Computed values

In experiments on TaGe0.5Si1.5 (alloy), the band gap is 0 eV (metallic, no gap). We ran PBEsol on tetragonal ordered TaGe₀.₅Si₁.₅ (space group P4mm, #99) and found that its calculated band gap Eg is 0.00 eV. When monoclinic ordered Cs₁.₅K₀.₅LiP (space group Pm, #6) (+2.25% shear deformation between [001] and [010]) is calculated with PBEsol (remark: doubtful), the average electronic part of the relative permittivity is 6.476 and the zero-frequency electronic refractive index (directional average) is 2.545.